{"formula": "zinc-blende aluminum phosphide", "sg": "F4̄3m", "case": "substitutional magnesium on the aluminum site (Mg_Al)", "xc": "r²SCAN", "nearest-neighbour Mg–P distance, charge state 0 [Å]": 2.44, "distance of the Mg atom from the lattice site, charge 0 [Å]": 0.08}